Simulation summary

Task: estimate the HSE06 result for Cd4SSeTe2 [I-42m].
Answer: electron effective mass 0.11 m_e

Q: What does HSE03 give for BaHfAu2Ga2 [P-6m2]?
A: The calculated band gap is 0.00 eV.